An O atom (bonded to 1 In and 2 Ga; 3.80 Å from the defect) at interstitial H (charge +1; as a hydroxyl; nearest metals Zn at 2.4 Å, Zn at 2.4 Å, Ga at 2.7 Å, In at 2.9 Å and Zn at 3.4 Å) in low-density amorphous InGaZnO4 (4.75 g/cm³) was studied in LAK on r2SCAN geometries (remark: such values missed their lab check; a learned potential made the glass), where its quadrupole coupling C_Q of ¹⁷O equals 4.27 MHz.